Calculated properties

crystal & symmetry & system & functional & remark & result \\
\hline
iridium monosilicide & Pnma, #62 & V_IrV_Si & PBEsol + transition-state theory with r2SCAN vibrations & the same calculation in r2SCAN missed its lab check on diffusion in compounds; the perfect crystal would probably distort at 0 K; a lower path may exist; the crystal distorts easily, so it may depend on the cell & base-10 logarithm of the c-axis defect diffusivity in cm²/s at 300 °C -16.5 \\
Si adatom on Si-terminated fluorite CoSi2(111) & - & ideal bulk truncation, energetically most favorable termination & PBEsol + transition-state theory with r2SCAN vibrations & the same calculation in r2SCAN missed its lab check on pure metals' adatoms; its lowest form is Si on Co's site plus Co adatom; the vibrations may not be converged with the k-points; this ideal face wouldn't be stable in equilibrium & log10[D_defect (cm²/s)] at T = 300 °C -8.6 \\
Ni vacancy on Ni/Si-terminated fluorite NiSi2(331) & - & ideal bulk truncation, energetically most favorable termination & r2SCAN + transition-state theory with r2SCAN vibrations & this method missed its lab check on pure metals' adatoms; its lowest form is Si vacancy plus Si on Ni's site; a lower path may exist; this ideal face wouldn't be stable in equilibrium & log10 D_defect (cm²/s) at 300 °C, ∥ [-110] -15.2 \\
the Y adatom on Al-terminated D019 Al3Y(10-11) & - & ideal cut, lowest-energy termination & RPBE + transition-state theory with r2SCAN vibrations & the same calculation in r2SCAN missed its lab check on pure metals' adatoms; its lowest form is Y on Al's site plus Al adatom; this ideal face wouldn't be stable in equilibrium & log10 D_defect (cm²/s) at 300 °C, ∥ [010] -7.8; log10 of the surface mass-transport diffusivity δD (cm³/s) at 100 °C along [010], stoichiometric crystal -34.5; log10 of the surface mass-transport diffusivity δD (cm³/s) at 300 °C along [010], stoichiometric crystal -25.3; log10 of the surface mass-transport diffusivity δD (cm³/s) at 400 °C along [010], stoichiometric crystal -22.8 \\